Computed values

Q: What does HSE06 give for a (11-20) slab of CoCu2Al3 in #156 (slab thickness = 6.8 Å) (remark: doubtful: it includes the strain energy of another functional's geometry)?
A: The surface energy is 1.30 J/m².

Task: estimate the PBEsol result for WMo14Al in P4/mmm.
Answer: density of states within about 0.4 eV of the Fermi level 0.577 states/eV per atom

Task: estimate the MGGAC result for a neutral Pd-on-Hf antisite in HfPdNiAl in #164 (32-atom host supercell).
Answer: density of states within about 0.4 eV of the Fermi level 0.528 states/eV per atom

Task: estimate the PBEsol result for a Mo-on-Nb substitution (site 3 of 6) in Nb14WPt in #65 (1/28 substitution).
Answer: density of states within about 0.4 eV of the Fermi level 0.972 states/eV per atom